First-principles data

| Compound | Case | Method | Remark | Result |
|---|---|---|---|---|
| Si(OSiH3)3-OSiH3 + OH⁻ + N(CH3)4⁺ reaction (aqueous, Si-O cleavage, SiO2 cluster model) | associative route in 1 M pre-associated etchant with 3 extra explicit solvent waters | ωB97M-V/SMD//B3LYP-D4 | this method missed its lab check; the change with temperature is unreliable | Gibbs free energy of activation ΔG‡ at 80 °C for the greatest climb from the reactants or any previously reached minimum 62.7 kJ/mol; log10 of the Eyring rate constant per bond (s⁻¹) at 80 °C and 1 M preassociated etchant 3.6 |
| splitting of the Ge-Ge bond by aqueous F⁻ in the Ge(OH)F2-GeH3 cluster representing germanium | plus 3 explicit H2O, etchant conc. 1 M, proceeding associatively | ωB97M-V/SMD//B3LYP-D4 | this method missed its lab check; the change with temperature is unreliable; B3LYP-D4 and ωB97M-V disagree, so the saddle may be misplaced; ωB97M-V's barriers for Ge and SiGe are far above those from measured etch rates | Gibbs free energy of activation ΔG‡ at 80 °C for the greatest climb from the reactants or any previously reached minimum 152.0 kJ/mol; log10 of the reaction rate per bond in 1/s from the Eyring equation at 80 °C with 1 M etchant -9.6 |
| acid hydrolysis of the Si–O bond in the SiO2 cluster model Si(OH)2F-OSi(OH)3 by aqueous H3O⁺ | plus 2 explicit H2O, etchant conc. 1 M, proceeding associatively | ωB97M-V/SMD//B3LYP-D4 | this method missed its lab check; the change with temperature is unreliable; probably too high, as the hydronium must stay beside the bond | Gibbs free energy of activation ΔG‡ at 80 °C for the greatest climb from the reactants or any previously reached minimum 94.6 kJ/mol; log10 of the reaction rate per bond in 1/s from the Eyring equation at 80 °C with 1 M etchant -1.1; Gibbs free energy of activation ΔG‡ at 160 °C for the greatest climb from the reactants or any previously reached minimum 111.4 kJ/mol; log10 of the reaction rate per bond in 1/s from the Eyring equation at 160 °C with 1 M etchant -0.5 |
| hydrolysis of the Si–O bond in SiF3-OSn(OH)3 (tin silicate cluster model) by water in aqueous solution | neat H₂O, associative path, 3 added explicit H₂O | ωB97M-V/SMD//B3LYP-D4 | this method missed its lab check; the change with temperature is unreliable; the metal has fewer neighbors than in many solids, so may react far more easily than its film; the metal may hold too few waters; forms with a further bridge, which can be much lower, were left out | Gibbs free energy of activation ΔG‡ at 80 °C for the greatest climb from the reactants or any previously reached minimum 42.6 kJ/mol; lg(k/s⁻¹) per bond from Eyring theory in pure H2O at 80 °C 6.6; Gibbs free energy of activation ΔG‡ at 160 °C for the greatest climb from the reactants or any previously reached minimum 46.4 kJ/mol; lg(k/s⁻¹) per bond from Eyring theory in pure H2O at 160 °C 7.4 |
| aqueous HO2⁻ etch step that breaks the Hf-O bond of the HfO2 model cluster Hf(OH)3-OHf(OH)3 but not the etchant's O-O bond | 3 additional explicit water molecules, 1 M etchant, pathway in which the metal first binds the incoming group | ωB97M-V/SMD//B3LYP-D4 | this method missed its lab check; the change with temperature is unreliable; the metal has fewer neighbors than in many solids, so may react far more easily than its film; the metal may hold too few waters; ωB97M-V's barriers on metals are below measured ones; forms with a further bridge, which can be much lower, were left out | Gibbs free energy of activation ΔG‡ at 80 °C for the greatest climb from the reactants or any previously reached minimum 47.6 kJ/mol; log10 of the reaction rate per bond in 1/s from the Eyring equation at 80 °C with 1 M etchant 5.8 |
| acid hydrolysis of the Ge–O bond in the GeO2 cluster model Ge(OGeH3)2(OH)-OGeH3 by aqueous H3O⁺ | plus 3 explicit H2O, etchant conc. 1 M, proceeding associatively | ωB97M-V/SMD//B3LYP-D4 | this method missed its lab check; the change with temperature is unreliable; probably too high, as the hydronium must stay beside the bond | Gibbs free energy of activation ΔG‡ at 80 °C for the greatest climb from the reactants or any previously reached minimum 57.4 kJ/mol; log10 of the reaction rate per bond in 1/s from the Eyring equation at 80 °C with 1 M etchant 4.4; Gibbs free energy of activation ΔG‡ at 160 °C for the greatest climb from the reactants or any previously reached minimum 75.1 kJ/mol; log10 of the reaction rate per bond in 1/s from the Eyring equation at 160 °C with 1 M etchant 3.9 |
| oxidative reaction of H2SO5 with the Si–H bond of the silicon model cluster Si(SiH3)F2–H in aqueous medium | 3 extra explicit H2O, preassociated etchant at 1 mol/L, multistep oxidation | ωB97M-V/SMD//B3LYP-D4 | this method missed its lab check; the change with temperature is unreliable | Gibbs free energy of activation ΔG‡ at 80 °C for the greatest climb from the reactants or any previously reached minimum 107.7 kJ/mol; log10 of the Eyring rate constant per bond (s⁻¹) at 80 °C and 1 M preassociated etchant -3.1; Gibbs free energy of activation ΔG‡ at 130 °C for the greatest climb from the reactants or any previously reached minimum 117.4 kJ/mol; log10 of the Eyring rate constant per bond (s⁻¹) at 130 °C and 1 M preassociated etchant -2.3 |
| Si–H cleavage through H3PO4-assisted water attack on Si(OH)3-H in aqueous solution | plus 3 explicit H2O, etchant conc. 1 M, proceeding associatively | ωB97M-V/SMD//B3LYP-D4 | this method missed its lab check; the change with temperature is unreliable | Gibbs free energy of activation ΔG‡ at 80 °C for the greatest climb from the reactants or any previously reached minimum 116.1 kJ/mol; log10 of the reaction rate per bond in 1/s from the Eyring equation at 80 °C with 1 M etchant -4.3; Gibbs free energy of activation ΔG‡ at 160 °C for the greatest climb from the reactants or any previously reached minimum 132.3 kJ/mol; log10 of the reaction rate per bond in 1/s from the Eyring equation at 160 °C with 1 M etchant -3.0 |
| the aqueous cleavage of the Si-N bond of Si(NH2)(OH)2-NHSiH3 (a cluster model of silicon nitride) by HO2⁻ (keeping its O-O bond) | 3 further explicit waters, etchant at 1 mol/L, associative path | ωB97M-V/SMD//B3LYP-D4 | this method missed its lab check; the change with temperature is unreliable; a deeper minimum may come first, from which it would be higher; ωB97M-V's Si-N barriers are far below those from measured etch rates | Gibbs free energy of activation ΔG‡ at 80 °C for the greatest climb from the reactants or any previously reached minimum 51.0 kJ/mol; log10 of the reaction rate per bond in 1/s from the Eyring equation at 80 °C with 1 M etchant 5.3 |
| the aqueous cleavage of the Si-Ge bond of SiH2(GeH3)-GeH3 (a cluster model of SiGe) by HF | 1 further explicit water, etchant at 1 mol/L, associative path | ωB97M-V/SMD//B3LYP-D4 | this method missed its lab check; the change with temperature is unreliable; ωB97M-V's barriers for Ge and SiGe are far above those from measured etch rates | Gibbs free energy of activation ΔG‡ at 80 °C for the greatest climb from the reactants or any previously reached minimum 141.1 kJ/mol; log10 of the reaction rate per bond in 1/s from the Eyring equation at 80 °C with 1 M etchant -8.0 |
| the aqueous cleavage of the Si-Si bond of SiH(OSiH3)2-SiH3 (a cluster model of silicon's native oxide) by OH⁻ with N(CH3)4⁺ | 3 further explicit waters, etchant at 1 mol/L, its parts already together, associative path | ωB97M-V/SMD//B3LYP-D4 | this method missed its lab check; the change with temperature is unreliable | Gibbs free energy of activation ΔG‡ at 80 °C for the greatest climb from the reactants or any previously reached minimum 40.7 kJ/mol; log10 of the Eyring rate constant per bond (s⁻¹) at 80 °C and 1 M preassociated etchant 6.8 |
| the aqueous oxidation of the Ge-H bond of GeH2(GeH3)-H (a cluster model of germanium) by ClO⁻ | 3 further explicit waters, etchant at 1 mol/L, one-step oxidation | ωB97M-V/SMD//B3LYP-D4 | this method missed its lab check; the change with temperature is unreliable; B3LYP-D4 and ωB97M-V disagree, so the saddle may be misplaced; only the oxidant's O transfer was searched, and its Cl transfer may be much faster; ωB97M-V's barriers for Ge and SiGe are far above those from measured etch rates | Gibbs free energy of activation ΔG‡ at 80 °C for the greatest climb from the reactants or any previously reached minimum 144.0 kJ/mol; log10 of the reaction rate per bond in 1/s from the Eyring equation at 80 °C with 1 M etchant -8.4 |
| H2C2O4-mediated scission of the Al–N bond of the AlN cluster model Al(OH)2(H2O)-NHAl(OH)2(H2O) in water | 3 additional explicit water molecules, 1 M etchant, pathway in which the metal first binds the incoming group | ωB97M-V/SMD//B3LYP-D4 | this method missed its lab check; the change with temperature is unreliable; the metal has fewer neighbors than in many solids, so may react far more easily than its film; the metal may hold too few waters; ωB97M-V's barriers on metals are below measured ones; forms with a further bridge, which can be much lower, were left out | Gibbs free energy of activation ΔG‡ at 80 °C for the greatest climb from the reactants or any previously reached minimum 72.2 kJ/mol; log10 of the reaction rate per bond in 1/s from the Eyring equation at 80 °C with 1 M etchant 2.2 |